{"formula": "(1 0 1) YScAg4 surface", "sg": "P4/mmm", "case": "d_slab = 10.0 Å", "xc": "DFT-LDA", "work function [eV]": 4.5}
{"formula": "RuIr2Cu2Al4", "sg": "I-4m2", "case": "(100) surface, 4.0 Å film", "xc": "optB88-vdW", "electron affinity [eV]": 4.6}
{"formula": "PdNiP", "case": "(100) film, about 14 Å thick (on the ordered crystal's own axes), with Co for the outermost Ni", "xc": "HSE06 hybrid DFT", "density of states within about 0.2 eV of the Fermi level [states/eV per atom]": 0.359}
{"formula": "(1 1 0) CaMgLa2 surface", "sg": "P4mm", "case": "d_slab = 10.4 Å", "xc": "HSE06 hybrid DFT", "work function [eV]": 2.8}
{"formula": "CuTeSe", "sg": "P213", "xc": "HSE06 hybrid DFT", "density of states within about 0.4 eV of the Fermi level [states/eV per atom]": 0.503}
{"formula": "Sr2Cu6As5", "sg": "I4/mmm", "case": "(101) surface, 4.1 Å film", "xc": "PET-OMat-S (machine-learned potential)", "surface energy [J/m2]": 0.7}
{"formula": "HfTa2MoC3", "sg": "R3m", "xc": "HISS", "density of states within about 0.4 eV of the Fermi level [states/eV per atom]": 0.158}
{"formula": "(0 1 0) BaBi2O6 surface", "sg": "Fddd", "case": "d_slab = 6.1 Å", "xc": "r2SCAN+rVV10", "ionization energy [eV]": 6.4}
{"formula": "HfS3", "sg": "P21/m", "case": "Pb_{S} defect (site 2 of 3), substituted fraction x = 1/24", "xc": "r2SCAN+rVV10", "lattice constant a [Å]": 5.015, "lattice constant b [Å]": 3.583, "lattice constant c [Å]": 9.494, "mean distance from the doped site to its nearest neighbour [Å]": 2.729, "change in volume per atom [%]": 2.699}
{"formula": "Mg3Zn3S2Te4", "sg": "P1", "case": "Bi_{Mg} defect (next to 2 S and 2 Te), substituted fraction x = 1/9", "xc": "AM05", "remark": "doubtful: it includes the strain energy of another functional's geometry", "substitution energy [eV]": 3.0}
{"formula": "Ca2RhIn3", "sg": "P63/mmc", "case": "(10-10) surface, 10.2 Å film", "xc": "r2SCAN meta-GGA", "work function [eV]": 3.2}
{"formula": "ZrNb2P", "sg": "Cmcm", "case": "neutral P_{Nb} defect, 24-site supercell, all Δμ = 0 relative to the elemental phases", "xc": "MACE-MPA-0 (machine-learned potential)", "defect formation energy [eV]": 0.2}
{"formula": "SiN2", "sg": "Pa-3", "case": "Ti_{Si} defect, substituted fraction x = 1/16", "xc": "HSE06 hybrid DFT", "calculated widest gap near the Fermi level [eV]": 3.306, "calculated gap between filled and empty levels [eV]": 3.306}
{"formula": "Mo4WAl", "sg": "C2/m", "xc": "SevenNet-0 (machine-learned potential)", "bulk modulus [GPa]": 220}
{"formula": "La8As4PSe3", "sg": "R-3m", "case": "neutral V_{As} defect (site 1 of 2), 32-atom simulation cell", "xc": "SCAN+rVV10", "density of states within about 0.4 eV of the Fermi level [states/eV per atom]": 0.448}
{"formula": "FeB-type MnB", "sg": "Pnma", "experiment": "band gap 0 eV (a metal, no gap)", "xc": "OFR2", "calculated band gap [eV]": 0.0}
{"formula": "(11-20) Ru2PtAg surface", "sg": "R3m", "case": "d_slab = 8.1 Å", "xc": "GGA-PBEsol", "work function [eV]": 4.7}
{"formula": "(0 1 0) LiTaO3 surface", "sg": "Cmcm", "case": "d_slab = 3.8 Å", "xc": "GGA-PBEsol", "surface energy [J/m2]": 3.2}
{"formula": "Sc2CoAl8", "sg": "P4/mmm", "case": "neutral C_{i} defect, 33-site supercell, all Δμ = 0 relative to the elemental phases", "xc": "r2SCAN meta-GGA", "defect formation energy [eV]": 0.8}
{"formula": "Sn2ZnO3", "sg": "Pmn21", "case": "2D sheet, N = 2 layers", "xc": "r2SCAN meta-GGA", "ionization energy [eV]": 5.1}
{"formula": "SrCaMgP2", "sg": "Cmc21", "case": "(010) surface, 8.2 Å film", "xc": "HSE06 hybrid DFT", "electron affinity [eV]": 1.7}
{"formula": "(0 0 1) ordered Hf0.5Ti0.5WO4 surface", "sg": "Immm", "case": "d_slab = 3.4 Å", "xc": "r2SCAN meta-GGA", "surface energy [J/m2]": 1.5}
{"formula": "SrCa5O6", "sg": "C2/m", "xc": "vdW-DF-cx", "remark": "doubtful: it includes the strain energy of another functional's geometry", "energy of formation [eV/atom]": -3.3}
{"formula": "Ti3Ir2NiIn2Al", "case": "(010) thin film, film thickness ~13 Å, plane indexed on the ordered lattice", "xc": "GGA-PBEsol", "lattice constant a [Å]": 3.031, "lattice constant b [Å]": 7.332, "mean distance to the nearest neighbour [Å]": 2.534, "height between the outermost atoms [Å]": 10.65}
{"formula": "La5PSe4", "sg": "I4/mmm", "case": "neutral V_{La} defect (next to 1 P and 5 Se), 30-site supercell, all Δμ = 0 relative to the elemental phases", "xc": "GGA-PBEsol", "defect formation energy [eV]": 3.0}
{"formula": "Fe2Ir3Zn", "sg": "P4/mmm", "case": "(101) surface, 5.2 Å film", "xc": "r2SCAN meta-GGA", "remark": "doubtful", "work function [eV]": 4.7}
{"formula": "La2Pt4CuSi3", "sg": "C222", "xc": "GGA-PBEsol", "density of states within about 0.4 eV of the Fermi level [states/eV per atom]": 0.543}
{"formula": "(10-11) SrPtO3 surface", "sg": "R-3", "case": "d_slab = 9.2 Å", "xc": "r2SCAN meta-GGA", "surface energy [J/m2]": 1.2}
{"formula": "NiAgCu2In2", "sg": "P3m1", "xc": "PET-OMat-S (machine-learned potential)", "lowest optical phonon at the zone centre (negative if imaginary) [cm⁻¹]": 60.84}
{"formula": "ScCuSe2", "sg": "C2/m", "case": "(001) surface, 11.7 Å film", "xc": "r2SCAN+SOC", "remark": "doubtful: it includes the strain energy of another functional's geometry", "surface energy [J/m2]": 0.3}
{"formula": "Cd5Zn3Se8", "sg": "P3m1", "case": "neutral Se vacancy (site 4 of 8), 48-atom cell", "xc": "r2SCAN+rVV10", "calculated widest gap near the Fermi level [eV]": 1.228, "calculated gap between filled and empty levels [eV]": 1.228}
{"formula": "Mg2YPt9", "sg": "P4/mmm", "case": "Cd_{Mg} defect, substituted fraction x = 1/4", "xc": "GGA-PBEsol", "density of states within about 0.4 eV of the Fermi level [states/eV per atom]": 0.769}